Computed values

N vacancy near the Si3N4/polar-Al0.25Ga0.75N interfaces, 1.2 Å into the amorphous Si3N4 from interface 1, the metal face, (0001), of Al0.25Ga0.75N against Si3N4, total charge +2, reaction: H in the N vacancy → the vacancy + H on a nearby anion by r2SCAN + transition-state theory with a kT/h prefactor (remark: one path at one site in one model; a higher saddle may be missing; more than one step, with one saddle converged; the products have a lower arrangement; not checked against measurements) → log10 of the zero-point-corrected reverse rate per second (at 125 °C) -17.1, log10 of the zero-point-corrected reverse rate per second (at 400 °C) -4.6
SiO2 on Si(001), Si dangling bond (backed by three Si, a model of the Pb1 centre) near the interface, 0.6 Å into the Si from interface 2, total charge 0, reaction: Si-H + HF → Si-F + H2 by HISS + transition-state theory with a kT/h prefactor (remark: one path at one site in one model; the products have a lower arrangement; not checked against measurements) → log10 of the zero-point-corrected reverse rate per second (at 125 °C) -14.3, log10 of the zero-point-corrected reverse rate per second (at 400 °C) -3.0